First-principles data

1. germanium (100) surface in the 2×1 reconstruction with one hydrogen atom at each end of every dimer, etch step (*Ge)2(*GeH)GeH + NH3(g) → (*Ge)(*GeH)GeH(NH2) + *GeH (NH3 breaking the Ge-Ge back bond), periodic slab with a lateral area of 1.28 nm²: r2SCAN+rVV10 ΔZPE‡ (relative to the adsorbed state) -0.12 eV, zero-point energy difference, transition state minus isolated reactants -0.08 eV, ΔE_ZPE of adsorption into the pre-reaction state 0.04 eV, zero-point energy correction to the reaction energy relative to the separated reactants -0.03 eV
2. amorphous indium gallium zinc oxide with an atomic ratio of In:Ga:Zn = 10:1:1, O atom (neighbours In at 2.11 Å (which has 6 O), In at 2.12 Å (4 O), Zn at 2.13 Å (4 O), In at 2.28 Å (3 O); 3.35 Å from the defect) at an O vacancy (charge 0; the missing O was bonded to 3 In; nearest metals In at 1.3 Å, In at 1.9 Å, In at 2.5 Å, In at 3.6 Å and In at 3.6 Å): r2SCAN ΔSCF (remark: not checked against measurements; a learned potential made the glass; includes a lasting rearrangement of the glass) ΔE_B(O 1s) with respect to the pristine-film O average 0.49 eV
3. inverse spinel zinc orthostannate in P4122, Bi(Zn) defect, substitutional on Wyckoff letter c (multiplicity 4), oxygen coordination number 4, mean neighbour distance 1.99 Å: DFT-HSE06 (remark: spin-orbit coupling matters here, and is left out; the host's gap may be too narrow) ε(2+/+) − E_v 0.75 eV, E_c − ε(2+/+) 2.58 eV
4. TaN in P-6m2, Co migration by the vacancy mechanism, on N's site, paired with a vacancy of N: RPBE on r2SCAN geometries (remark: not checked against measurements; a lower path may be missing; activation energies built on it missed their lab check) activation energy for migration within the (001) plane 3.40 eV, E_saddle,max (solute hops) − E_min (solute–vacancy pair) 3.35 eV
5. gas-phase dissociative ionization e⁻ + SnH2(vinyl) → SnH2 + C2H3⁺ + 2 e⁻: B2GP-PLYP-D3(BJ)//ωB97X-D3(BJ) (remark: not checked against measurements) thermodynamic threshold (T = 0 K) 10.65 eV
6. c-silicon, Hf(i) defect, charge +2, spin 1, about C3v symmetry, nucleus: Si with 4 Si at 2.33 to 2.44 Å and 1 Hf at 2.56 Å, 2.56 Å from the atom with the most spin: DD-PBE0 on HSE06 geometries (remark: the ground state is unsure; the isotropic part lacks core polarization) ²⁹Si Fermi contact term 4.52 MHz, anisotropic ²⁹Si hyperfine constant b (A∥ = a + 2b) 1.05 MHz
7. α-alumina in R-3c, C(O) defect, C shifted off its lattice site (interstitial-like, adjacent vacancy), net defect charge +4, no phonon scattering by carriers, direction-averaged: PBEsol (partly with r2SCAN force constants) + T-matrix and Boltzmann transport (remark: the same calculation in r2SCAN missed its lab check on dopants that give free carriers; the defect's scattering is probably a little low) critical defect concentration for a 10% drop in κ_L at 300 K 1.6e+19 per cm³, critical defect concentration for a 50% drop in κ_L at 300 K 2.4e+20 per cm³
8. amorphous indium gallium zinc oxide with an atomic ratio of In:Ga:Zn = 2:2:1, O atom (bonded to 1 In and 2 Ga; 3.14 Å from the defect) at interstitial H (charge +1; as a hydroxyl; nearest metals Zn at 2.4 Å, In at 2.4 Å, Zn at 2.6 Å, Ga at 2.7 Å and Zn at 2.9 Å): LAK on r2SCAN geometries (remark: such values missed their lab check; a learned potential made the glass) nuclear quadrupole coupling constant C_Q of ¹⁷O 5.67 MHz
9. the aqueous conversion of [ZrCl(H2O)7]³⁺ (dodecahedral, singlet) to [ZrCl(H2O)6]³⁺ (capped trigonal prismatic, singlet), balanced by liquid water: ωB97M-V/SMD//B3LYP-D4 with no outer waters (remark: not checked against measurements) standard Gibbs energy change at 25 °C 13.7 kJ mol⁻¹
10. alpha-quartz SiO2 in P3221, Sn on Si's site next to interstitial O, charge 0, atom: O with 1 O at 1.52 Å and 1 Sn at 1.97 Å, part of the defect: HSE06 ΔSCF on r2SCAN geometries (remark: such values missed their lab check) O 1s core-level shift (CLS) referenced to the ideal bulk crystal 0.63 eV
11. rutile TiO2 with 1 Mg for Ti and 1 O vacancy in 8 formula units, lowest arrangement found, (101) film clamped to the lattice of MoO2, space group P1, the ideal rutile cell's axes: DFT (LDA) (remark: not checked against measurements; for one orientation of the dopants) lattice parameter a 4.578 Å, b 4.815 Å, unit-cell edge length c 2.920 Å, V_cell/Z 32.12 Å^3, max(abs(α − 90°), abs(β − 90°), abs(γ − 90°)) 2.7 deg
12. nitrogen-containing GeO2 on the (001) surface of germanium, model's only Ge atom bonded to two Ge, one N and one O in the Ge in a stack: PBEsol on HSE06 geometries (remark: atoms' shifts narrowly missed their lab check; one small model of the interface) initial-state Ge 2p binding-energy shift (relative to the mean line inside the Ge) 0.24 eV